Calculated properties

Sr3LaBi3 [#198], temperature: 600, carriers: electrons, doping: 19; AMSET, without screening, in r2SCAN with spin-orbit coupling; μe (AMSET, 600 K): 3 cm² V⁻¹ s⁻¹; AMSET-predicted Seebeck coefficient α at 600 K for 10¹⁹ cm⁻³ electron doping: -541 μV K⁻¹; maximum n-type power factor at 600 K (AMSET): 8.7 μW/(cm K²)